Computed values

Ru2AgCu3 [Amm2], at 1.5 GPa | BEEF-vdW | cell volume per atom 14.0 Å³ per atom